| compound | system | theory | remark | initial-state energy, EIS, with the lone neutral site and H2O in the gas phase as the energy zero [eV] | energy of the transition state with respect to the neutral site plus free H2O [eV] | formation energy of the final state from the neutral site and gas-phase H2O [eV] |
|---|---|---|---|---|---|---|
| O vacancy near the interface of SiO2 on Si0.75Ge0.25(001) at the in-plane lattice constant of Si | 0.1 Å into the amorphous SiO2 from interface 1, total charge 0, reaction: Si-Si + H2O → Si-OH + H-Si | RPBE | one path at one site in one model; not checked against measurements | 0.92 | 2.43 | 0.05 |
| oxygen vacancy near the a-SiO2/a-InGaZnO4 interface (model 2) | 5.4 Å into the amorphous SiO2 from interface 1, total charge 0, reaction: Si-Si + H2O → Si-OH + H-Si | HSE06 | one path at one site in one model; may include a change elsewhere in the stack; not checked against measurements | -0.34 | 2.13 | -0.32 |